When S substituting for At (site 3 of 3) in TaAt4 [C2/m] (1 in 24) is calculated with r²SCAN+D3(BJ), the unit-cell edge length a is 13.78 angstrom, the b-axis lattice constant is 7.757 angstrom, the unit cell dimension c is 9.671 angstrom, the mean separation between the doped site and its nearest neighbour (NN) is 2.165 angstrom and the atomic volume change ΔΩ/Ω_0 is -0.984 %.
When a Pd atom occupying an Al lattice site in chalcopyrite AgAlS2 (1 of 8 replaced) is calculated with DFT (r2SCAN), the unit-cell edge length a is 5.716 angstrom, the unit cell dimension c is 10.45 angstrom, the average nearest-neighbor distance at the 4-coordinate dopant site is 2.366 angstrom and the atomic volume change ΔΩ/Ω_0 is 0.515 %.
We ran DFT (r2SCAN) on a Bi atom occupying a Ti lattice site (site 2 of 2) in La4 O12 Ti3 [R-3, No. 148] (1 of 6 replaced) and found that its unit-cell edge length a is 5.653 angstrom, its unit cell dimension c is 26.25 angstrom, its average nearest-neighbor distance at the 6-coordinate dopant site is 2.205 angstrom and its atomic volume change ΔΩ/Ω_0 is 3.427 %.
When a Ta atom occupying a Ti lattice site (site 2 of 3) in Li2 O13 Ti6 [C2/m, No. 12] (1 of 12 replaced) is calculated with DFT (r2SCAN), the unit-cell edge length a is 15.40 angstrom, the b-axis lattice constant is 3.755 angstrom, the unit cell dimension c is 9.215 angstrom, the average nearest-neighbor distance at the 6-coordinate dopant site is 2.004 angstrom and the atomic volume change ΔΩ/Ω_0 is 1.162 %.